- Al5O6(NO2)(OH)2 in P-1: HSE06 computed energy band gap 4.5 eV
- HfPo2Te3 in Cmcm, (010) surface: r2SCAN+rVV10 surface energy 0.1 J/m²
- orthorhombic ordered AgIn0.5Al0.5Te2 in Pmn2_1, (010) slab: r²SCAN VBM depth below vacuum 5.0 eV
- tetragonal ordered PbTe0.5Se0.5 in I4_1/amd: r2SCAN+rVV10 ρ 8.15 g/cm3, formation energy with respect to competing phases 24 meV atom⁻¹, cohesive energy per atom 3.41 eV/atom